Calculated properties

When an isolated sheet of ReSSe (same cell size and shape as WSSe) is calculated with PET-OMat-S (machine-learned potential) (remark: without LO-TO splitting), the top optical phonon is 369 cm⁻¹.
When In3Ga3Se5Te (space group Cm) is calculated with PBE+D3(BJ), the energy of formation is -0.47 eV per atom.
We ran GGA-PBEsol on CoMnS (space group F-43m, #216) (P = 1.5 GPa) and found that its density of states within about 0.2 eV of the Fermi level is 0.608 states/eV per atom, its mean Fermi velocity is 2.523 10⁵ m/s, its spin polarisation near the Fermi level is 99.71 % and its largest spin moment on one atom is 3.111 μB.
We ran GGA-PBEsol on Cu3Mn (space group Cmmm, #65) (uniaxial strain ∥ [010]: +1.5%, transverse dimensions constant) (remark: not the ground state) and found that its calculated band gap is 0.00 eV.